DFT results

Crystal, Symmetry, System, Method, Remark, Result
Sn_2 cluster on the clean AlN(10-10) surface, -, "lowest-energy structure found, unreacted with the surface", rev-vdW-DF2, the same calculation in r2SCAN+rVV10 missed its lab check, binding energy per atom relative to isolated adatoms (positive = bound) 0.24 eV; energy to remove one atom from the cluster as an isolated adatom 0.47 eV
F-terminated α-Al2O3(0001) (10.2 F/nm²), -, "reaction Al(PMe3)2* + 3 F* → Al vacancy + AlF3(PMe3)2(g) at a top Al atom (originally bonded to 3 F and 3 O), reconstructed surface, 1.37 nm² cell", HSE06-D3(BJ)//r2SCAN+rVV10, "not checked against measurements; a state may be metastable; the starting site has a lower form; the surface has many rebuilt forms, and lower ones may exist", E_des(etch product) 4.76 eV
gas-phase ion-pair formation e⁻ + RhCp(cod) → RhCp⁻ + cod⁺ + e⁻, -, "cod: 1,5-cyclooctadiene", ωB97M-V//ωB97X-D3(BJ), not checked against measurements; the double hybrid and the other functionals disagree, thermochemical threshold E_th(0 K) 11.41 eV
interstitial O2 molecule in 3:2:1 amorphous In-Ga-Zn oxide (ratio In:Ga:Zn), -, "adjacent to a void, where the 0 charge state is a spin-triplet O2 molecule with one O coordinated to In at 2.50 Å and the other to no cation", DD-PBE0, "a learned potential made the glass; not checked against measurements, and a related check on crystals missed; one site in one model", defect correlation energy U_eff 0.67 eV
gaseous SO2H2, -, name: dihydridodioxosulfur, r2SCAN-D4//ωB97X-D3(BJ), this method's mean absolute error is over its lab check's limit; the ion is at best metastable; a dipole-bound anion wouldn't show in this basis, EA (adiabatic) 0.09 eV
the aqueous cleavage of the Zr-N bond of Zr(OH)3-NHZr(OH)3 (a cluster model of the oxidised surface of a nitride of Zr) by H3PO4, -, "3 further explicit waters, etchant at 1 mol/L, a path on which the metal first binds the new group", r2SCAN-D4/SMD//B3LYP-D4, "this method missed its lab check; the change with temperature is unreliable; rough, as its top isn't a saddle; the metal has fewer neighbors than in many solids, so may react far more easily than its film; the metal may hold too few waters; ωB97M-V's barriers on metals are below measured ones; forms with a further bridge, which can be much lower, were left out", log10 of the pseudo-first-order Eyring rate constant per bond in s⁻¹ at 80 °C and 1 mol/L etchant 3.7; log10 of the pseudo-first-order Eyring rate constant per bond in s⁻¹ at 160 °C and 1 mol/L etchant 5.4
"In-Ga-Zn oxide (amorphous, 2:1:3 metal atomic ratio)", -, "12 non-hydroxyl O atoms (those within 4 Å of the defect) at interstitial H (charge +1; as a hydroxyl; nearest metals Ga at 2.4 Å, In at 2.6 Å, In at 2.7 Å, In at 2.8 Å and In at 3.1 Å)", r2SCAN, "not checked against measurements; a learned potential made the glass; without the cell's charged background, about 0.2 eV higher per unit of positive charge", "average O 1s XPS binding-energy shift (initial-state approximation, referenced to the same atoms without the defect) 0.12 eV"
a-Si3N4 with 4.3 NH2/nm² and 4.3 NH/nm², -, "reaction HfI4 → HfI3* + I*, surface cell area 1.16 nm²", HSE06-D3(BJ)//r2SCAN+rVV10, r2SCAN+rVV10 missed its lab check on barriers; includes a surface proton's move; its edge-sharing tetrahedra may be unusually reactive; one patch of a glass that a learned potential made; the saddle may be that of another motion; the slab has a lower form, activation barrier relative to the adsorbed state 1.94 eV
gas-phase bond fission of CrOCl4 yielding CrOCl3 + Cl, -, -, ωB97M-V//ωB97X-D3(BJ), not checked against measurements; spin-contaminated, bond dissociation energy at 0 K 0.55 eV
the gas-phase dissociation SnMeF2 → SnF2 + CH3, -, -, ωB97M-V//ωB97X-D3(BJ), not checked against measurements, bond dissociation energy at 0 K 0.76 eV
clean TiN(100), -, "reaction [C4H9S]* + SiH2I2 → I* + [C4H9S]SiH2I* at a full inhibitor layer of butanethiol (bound by BuSH → C4H9S* + ½ H2; 5.6 per nm²), less one molecule per cell,, 1.78 nm² slab cell, gas phase at 10 Pa", transition-state theory on optB88-vdW//r2SCAN+rVV10, "not checked against measurements; other bonds change too; the product can fall back, so it assumes a further step that takes 1 s; the reference layer relaxed to a lower form; with estimated vibrations", "base-10 logarithm of the per-site net rate in s⁻¹ at 250 °C, assuming no competing reactions -15.1; base-10 logarithm of the per-site net rate in s⁻¹ at 400 °C, assuming no competing reactions -14.7; base-10 logarithm of the per-site net rate in s⁻¹ at 550 °C, assuming no competing reactions -14.3"
"bare Ru(0001) versus methylated amorphous SiO2 (a model of SiOCH), with 2.8 Si-CH3 and 1.4 OH per nm²", -, "initial uptake of dicarbonyl(cyclopentadienyl)cobalt after the inhibitor bis(dimethylamino)dimethylsilane (100 Pa; a full layer wherever it stays), precursor at 10 Pa", transition-state theory on optB88-vdW//r2SCAN+rVV10 (no better than guessing on published processes), "r2SCAN+rVV10 missed its lab check on sticking probabilities; first steps on ideal surfaces, not a film's selectivity; one patch of a glass that a learned potential made; the slab may have a lower form; this approach missed its lab check on selectivity; uptake on Ru(0001) is rough", log10[uptake rate on Ru(0001) / uptake rate on SiOCH] at 150 °C 15.4; log10[uptake rate on Ru(0001) / uptake rate on SiOCH] at 250 °C 12.4; log10[uptake rate on Ru(0001) / uptake rate on SiOCH] at 350 °C 10.4
"bare NiSi(010), in the setting Pnma, whose b is the shortest axis", -, "O atom (bonded to H and O, and to Si of the surface) of intact adsorbed H2O2, coverage 0.89 per nm²", RPBE ΔSCF on r2SCAN+rVV10 geometries, "its lab check passed, but had no case like this; the thin slab distorts; the surface is metastable, as it has a lower form; at best metastable, as a reacted form is lower", oxygen 1s electron binding energy below the Fermi level after calibration against a single experimental peak 533.49 eV
amorphous In-Ga-Zn oxide (In:Ga:Zn = 5:1:6), -, "O atom (of a hydroxyl; neighbours Zn at 1.94 Å (which has 4 O), Zn at 2.22 Å (5 O), In at 2.26 Å (6 O); H at 0.991 Å; 0.99 Å from the defect) at interstitial H (charge +1; as a hydroxyl; nearest metals Zn at 2.2 Å, Zn at 2.3 Å, Zn at 2.4 Å, In at 2.8 Å and In at 2.9 Å)", LAK ΔSCF on r2SCAN geometries, "a learned potential made the glass; without the cell's charged background, about 0.2 eV higher per unit of positive charge", O 1s XPS binding energy shift vs. the mean over O atoms in the defect-free film 1.48 eV
Hf_ad on free-standing ML 2H-MoTe2, -, -, dielectric-dependent range-separated hybrid r2SCAN, -, stable charge state at midgap Fermi level 1 e; highest stable charge state 1 e; lowest accessible stable charge state q -1 e
gas-phase dissociative ionization e⁻ + InMe2(NMe2) → InMe2⁺ + NMe2 + 2 e⁻, -, -, PBE0-D3(BJ)//ωB97X-D3(BJ), not checked against measurements, thermochemical threshold E_th(0 K) 8.35 eV
diamond (C), -, "V_C–N_C pair, minimum-energy geometry along the jump path", PBEsol, the same calculation in r2SCAN missed its lab check, Ω_rel at q = 0 -0.4 Å3
LaPtIn, P-62m, r2SCAN structure, HSE06 + Boltzmann transport with a constant mean free path, not checked against measurements, "transverse ordinary magnetoresistance Δρ/ρ_0 (three-axis mean, B × mean free path = 100 T·nm) 2.5 %; transverse ordinary magnetoresistance Δρ/ρ_0 (three-axis mean, B × mean free path = 1000 T·nm) 66 %; longitudinal Lorentz-force magnetoresistance Δρ/ρ_0 (three-axis mean, B × mean free path = 100 T nm) 1.3 %; longitudinal Lorentz-force magnetoresistance Δρ/ρ_0 (three-axis mean, B × mean free path = 1000 T nm) 24 %"
gaseous IrOF, -, name: fluorooxoiridium, ωB97X-D3(BJ), -, zero-point vibrational energy (ZPVE) 0.130 eV
"In-Ga-Zn oxide (amorphous, 1:1:2 metal atomic ratio)", -, "O atom (neighbours Ga at 1.82 Å (which has 4 O), Zn at 1.92 Å (4 O), Zn at 1.95 Å (3 O); 3.47 Å from the defect) at an O vacancy (charge 0; the missing O was bonded to 2 In and 2 Zn; nearest metals Zn at 1.7 Å, In at 2.2 Å, In at 2.6 Å, Zn at 3.0 Å and Ga at 3.1 Å)", r2SCAN, not checked against measurements; a learned potential made the glass; with the core hole its sign may differ, "initial-state O 1s core-level shift (CLS) from the mean O binding energy in the defect-free film -0.50 eV; O 1s binding energy shift without final-state effects, relative to the same atom in the absence of the defect -1.10 eV"
surface decomposition of CH3C(CH)CH2* to CH3C(CH)CH* + H* on the Si termination of Mo3Si(110), -, -, optB88-vdW//rev-vdW-DF2, not checked against measurements, ΔE_rxn (species adsorbed separately) 0.06 eV
a single Mo adatom on Ru(0001) with a quarter monolayer of N, -, -, PBEsol, the added element's arrangement is assumed, "nearest-neighbour distance to N at the preferred adsorption site 1.89 Å; h_ad at the global-minimum site (zero at the clean surface's outermost atom) 0.84 Å; Bader charge at the lowest-energy site 0.80 e; absolute value of the Hirshfeld-projected spin moment on the adatom, most stable site 0.00 μ_B"
"bond-breaking attack by aqueous OH⁻, with N(CH3)4⁺ present, on the Si–O bond of the low-k SiOCH model cluster Si(CH3)3–OSiH3", -, "3 additional explicit water molecules, 1 M preassociated etchant, associative pathway", ωB97M-V/C-PCM//B3LYP-D4, this method missed its lab check, "G(reactant complex) − G(separated reactants) at 25 °C 33.1 kJ mol⁻¹; ΔG‡(TS1) vs. separated reactants (Si–O formation, 25 °C) 61.5 kJ mol⁻¹; ΔG(separated reactants → intermediate adduct) at 25 °C 50.6 kJ mol⁻¹; ΔG of TS2 vs. separated reactants (Si–O cleavage, 25 °C) 56.3 kJ mol⁻¹; free energy of the product complex with respect to the isolated reactants at 25 °C -6.9 kJ mol⁻¹"
4H-SiC, P63mc, "Hg on Si's site, on the hexagonal site of Si, net spin 2 μB at charge 0 and 1 μB at charge -1", HISS, such values missed their lab check, vertical emission energy for radiative capture of an electron by the defect in charge state 0 2.03 eV; vertical absorption energy for exciting an electron from the defect at charge -1 to the conduction band 2.71 eV; vertical photoluminescence energy for hole capture at charge -1 0.97 eV; vertical optical transition energy for hole ionization at q = 0 1.65 eV